Simulation summary

1. TiPdCoGa in F-43m: HSE12s lowest optical phonon at the zone centre (negative if imaginary) 171.9 cm⁻¹
2. Ni3Nb in Pmmn, uniaxial ε_[010] = +2%, ε_⊥ = 0: PBEsol lowest optical phonon at the zone centre (negative if imaginary) 142.8 cm⁻¹